DFT results

formula	symmetry	system	functional	result
delafossite PdCoO2	R-3m	+3% shear strain between [1-100] and [0001]	HSE06	density of states within about 0.2 eV of the Fermi energy 0.077 states/eV per atom; E_strain 1.961 meV atom⁻¹; stress in shear 2.066 GPa
tetragonal intermetallic Mo2Ru3	I4/mmm, No. 139	-	r2SCAN	density 11.07 g/cm3; mean NN distance 2.588 Å; cell parameter a 3.165 Å; lattice parameter c 14.83 Å; mean distance between the molybdenum site and the 8 closest atoms 2.655 Å